First-principles data

BSb (space group F-43m, No. 216) / DFT-PBE / calculated minimum direct band gap: 2.516 eV
β-GaS (space group P6_3/mmc, No. 194), (0001) in-plane biaxial strain of +3% / PBEsol+D3(BJ) / calculated minimum direct band gap: 0.935 eV [measured: unstrained GaS (P63/mmc): smallest direct gap 2.8 eV (298 K, approximate one-photon absorption edge)]
InGa3Se2S2 (space group P3m1, No. 156), at 1.5 gigapascals / PBEsol+D3(BJ) / calculated minimum direct band gap: 0.858 eV
Zn5S4Se (space group I-4m2), +2.4% biaxial strain in the (001) plane, other dimensions held / optB88-vdW / calculated minimum direct band gap: 1.611 eV